Calculated properties

| Compound | Space group | Method | Result |
|---|---|---|---|
| Rb$_2$AgSc$_3$F$_{12}$ (rubidium silver scandium fluoride) | R-3m, rhombohedral | r²SCAN | basal-plane hole effective mass 40 m_0; hole effective mass along the c axis 16 m_0 |
| La-Ni-Zn compound LaNi$_4$Zn | P-6m2, hexagonal | r²SCAN | 5d orbital population per La atom (occupied states) 2.6; occupied La 5d band centre relative to E$_F$ -2.86 eV; 4f orbital population per La atom (occupied states) 0.2; occupied La 4f band centre relative to E$_F$ -1.79 eV; 3d orbital population per Ni atom (occupied states) 8.9; occupied Ni 3d band centre relative to E$_F$ -1.71 eV |
| Y3Sc3IrGe2 | Amm2 | r²SCAN | density of states at the Fermi level with spin-orbit coupling 0.49 per eV per atom |
| Na3PuBr6 | R3 | r2SCAN+rVV10 | atomic volume 30.8 A^3/atom |
| K2NpS4 | I4/mmm | r2SCAN+rVV10 | valence-band separation E$_{v1}$ − E$_{v2}$ within the VBM spin channel 0.17 eV |
| La2CoGa | Cmcm | r²SCAN | shortest Co–Ga bond length 2.37 angstrom; shortest La–Co bond length 2.53 angstrom |
| NbCoNiPt | Pmmm | r²SCAN | compression modulus 224 GPa |
| Sr-Pd-Au compound Sr$_2$Pd$_5$Au$_5$ | Pmmm, orthorhombic | r²SCAN | density of states at the Fermi level with spin-orbit coupling 0.34 per eV per atom |
| Mg$_6$SiO$_8$ | Fm-3m, cubic | HSE | calculated minimum direct energy gap 6.86 eV; calculated E$_{gap}$ with SO coupling 6.84 eV |
| ZnCm$_2$TiO$_6$ | P2$_1$/c, monoclinic | r²SCAN | calculated minimum direct energy gap 3.10 eV |
| Sr$_2$Pd$_{12}$Sb$_7$ (strontium palladium antimonide) | P-3, trigonal | r²SCAN | heat of formation -0.62 eV/atom |
| V-Cr-Al compound V$_3$Cr$_8$Al | P3m1, trigonal | r²SCAN | compression modulus 231 GPa |
| PdP$_2$O$_6$ | Pmna, orthorhombic | r²SCAN | compression modulus 36 GPa |
| CaV$_2$F$_{12}$ (calcium vanadium fluoride) | P-1, triclinic | r2SCAN+rVV10 | elastic modulus c$_{44}$ 14.8 GPa; elastic modulus c$_{55}$ 16.6 GPa; elastic modulus c$_{66}$ 7.4 GPa; elastic modulus c$_{14}$ -3.2 GPa; elastic modulus c$_{15}$ 0.0 GPa; elastic modulus c$_{16}$ -2.3 GPa |
| K3Na2InBr6 | C2/m | r2SCAN+rVV10 | 3p orbital population per K atom (occupied states) 6.0; occupied K 3p band center relative to the valence band maximum -13.07 eV; 5s orbital population per In atom (occupied states) 1.9; occupied In 5s band center relative to the valence band maximum -2.25 eV; 5p orbital population per In atom (occupied states) 0.9; 4p orbital population per Br atom (occupied states) 5.7 |
| Ba8In2Sn | C2/m | r²SCAN | 5p orbital population per Ba atom (occupied states) 6.0; occupied Ba 5p band centre relative to E$_F$ -14.58 eV; 5s orbital population per In atom (occupied states) 1.7; occupied In 5s band centre relative to E$_F$ -4.88 eV; 5p orbital population per In atom (occupied states) 3.7; occupied In 5p band centre relative to E$_F$ -0.81 eV |